First-principles data

Task: estimate the HSE06 result for a sheet of TiMoSeTe3 (space group C2/m) (2 layers).
Answer: electron work function 5.50 eV